Calculated properties

compound & space group & system & functional & Ru IS vs. Ru metal [mm/s] & Mössbauer quadrupole coupling of ruthenium [mm/s] & V$_{zz}$(Ru) [×10²¹ V/m²] & asymmetry parameter η of the Ru EFG tensor \\
\hline
CaRuBO$_5$ & C2/c, No. 15 & Mössbauer hyperfine parameters of 99Ru & DFT (r2SCAN) & 0.03 & -0.72 & -9.31 & 0.29 \\